{"formula": "As1 La2 Se1", "sg": "P4/mmm, tetragonal", "xc": "optPBE-vdW", "near-Fermi-level density of states (DOS, window half-width ≈ 0.2 eV) [states/eV per atom]": 0.441, "mean magnitude of the group velocity on the Fermi surface [10⁵ m/s]": 5.914, "Drude plasma energy ħω_p averaged over directions [eV]": 3.829, "ω_p (basal plane) [eV]": 3.809, "intraband plasma frequency ω_p (E ∥ c) [eV]": 3.869, "orientation-averaged ρλ product [10⁻¹⁶ Ω m²]": 21.14}
{"formula": "Ba1 Cd1 Ga1 Pd1", "sg": "R3m, rhombohedral", "case": "+2% uniaxial strain along [0001], other dimensions held", "xc": "PBEsol", "near-Fermi-level density of states (DOS, window half-width ≈ 0.2 eV) [states/eV per atom]": 0.610, "mean magnitude of the group velocity on the Fermi surface [10⁵ m/s]": 4.841, "energy relative to the unstrained structure [meV/atom]": 1.678, "σ_uniaxial (tensile > 0) [GPa]": 1.080}
{"formula": "Sb2 Sc3 Se1", "sg": "P3̄m1, trigonal", "case": "on the lattice of Y3Sb2Se", "xc": "WC+SOC", "near-Fermi-level density of states (DOS, window half-width ≈ 0.2 eV) [states/eV per atom]": 0.515}
{"formula": "Co3Al2Ge2", "sg": "Immm", "xc": "HSE06", "near-Fermi-level density of states (DOS, window half-width ≈ 0.2 eV) [states/eV per atom]": 0.270}
{"formula": "Zn5SnSi", "sg": "P4/mmm", "xc": "LDA", "near-Fermi-level density of states (DOS, window half-width ≈ 0.2 eV) [states/eV per atom]": 0.294}
{"formula": "Hf3ZrCN3", "sg": "P4/mmm", "xc": "HISS", "near-Fermi-level density of states (DOS, window half-width ≈ 0.2 eV) [states/eV per atom]": 0.222}
{"formula": "B1 VC", "xc": "PBEsol", "near-Fermi-level density of states (DOS, window half-width ≈ 0.2 eV) [states/eV per atom]": 0.542, "mean magnitude of the group velocity on the Fermi surface [10⁵ m/s]": 4.827}
{"formula": "Cu2 Ta3", "sg": "I4/mmm, tetragonal", "xc": "r2SCAN", "near-Fermi-level density of states (DOS, window half-width ≈ 0.2 eV) [states/eV per atom]": 0.532}
{"formula": "Al1 B3 N3 P1", "sg": "R3m, rhombohedral", "xc": "MS-PBEl", "near-Fermi-level density of states (DOS, window half-width ≈ 0.2 eV) [states/eV per atom]": 0.063}
{"formula": "P1 Sr2", "sg": "Pnnm, orthorhombic", "xc": "GAM", "near-Fermi-level density of states (DOS, window half-width ≈ 0.2 eV) [states/eV per atom]": 0.941}
{"formula": "TiPt6Pd", "sg": "P4/mmm", "xc": "LDA (VWN)+SOC", "near-Fermi-level density of states (DOS, window half-width ≈ 0.2 eV) [states/eV per atom]": 0.970}
{"formula": "RuNi2Cu", "sg": "P-6m2", "case": "+1% biaxial strain in the (11-20) plane, other dimensions held", "xc": "HSE03", "near-Fermi-level density of states (DOS, window half-width ≈ 0.2 eV) [states/eV per atom]": 0.698, "mean magnitude of the group velocity on the Fermi surface [10⁵ m/s]": 4.797, "energy relative to the unstrained structure [meV/atom]": 3.324, "direction-averaged in-plane stress σ_ip (positive for tension) [GPa]": 4.379}
{"formula": "Cu1 F1 P1 Sr1", "sg": "P4/nmm, tetragonal", "xc": "MS-PBEl", "near-Fermi-level density of states (DOS, window half-width ≈ 0.2 eV) [states/eV per atom]": 0.333}
{"formula": "RbAgF5", "sg": "C2/m", "xc": "r2SCAN+D3(BJ)", "near-Fermi-level density of states (DOS, window half-width ≈ 0.2 eV) [states/eV per atom]": 0.073}
{"formula": "Li1 Sn1 Y2", "sg": "P4/mmm, tetragonal", "xc": "PBEsol", "near-Fermi-level density of states (DOS, window half-width ≈ 0.2 eV) [states/eV per atom]": 0.811, "mean magnitude of the group velocity on the Fermi surface [10⁵ m/s]": 3.101, "modulus of rigidity (Hill average) [GPa]": 33.12, "modulus of elasticity (Hill average) [GPa]": 82.33, "elastic stiffness coefficient c11 [GPa]": 96.59, "elastic stiffness coefficient c12 [GPa]": 18.78}
{"formula": "Fe1 Mn2 Si1", "sg": "F4̄3m, cubic", "xc": "HSE06", "remark": "not the ground state", "near-Fermi-level density of states (DOS, window half-width ≈ 0.2 eV) [states/eV per atom]": 0.500, "spin polarisation near the Fermi level [%]": -58.88, "maximum atom-resolved spin moment [μB]": 4.099}